Simulation summary

With r2SCAN with the gap of HSE06, with independent particles, we obtain for Ba9Pb16Zr6Ti2O25Se2S14 [Fmm2] (gap: HSE06, wavelength: 365, period: 100, width: 30, height: 150) a film's refractive index n at 365 nm of 3.58 and a film's extinction coefficient k at 365 nm of 2.38.
Calculations on rhodium vanadate [Pnc2, #30] (gap: G0W0, wavelength: 365, period: 100, width: 30, height: 150) with r2SCAN+U with the gap of G0W0 from r2SCAN, with independent particles yield a film's refractive index n at 365 nm of 2.56 and a film's extinction coefficient k at 365 nm of 1.06.
With r2SCAN, with independent particles, we obtain for orthorhombic palladium diselenide [Pbca, #61] (gap: HSE06, wavelength: 365, period: 100, width: 30, height: 150) a film's refractive index n at 365 nm of 2.61 and a film's extinction coefficient k at 365 nm of 2.11.
With r2SCAN with the gap of HSE06, with independent particles, we obtain for half-Heusler LuNiBi [F-43m, #216] (gap: HSE06, wavelength: 365, period: 100, width: 30, height: 150) a film's refractive index n at 365 nm of 3.20 and a film's extinction coefficient k at 365 nm of 2.08.
With r2SCAN with the gap of HSE06, with independent particles, we obtain for MgHf₂CoNi₂Sb₃ [P3m1, #156] (gap: HSE06, wavelength: 365, period: 100, width: 30, height: 200) a film's refractive index n at 365 nm of 3.90 and a film's extinction coefficient k at 365 nm of 2.43.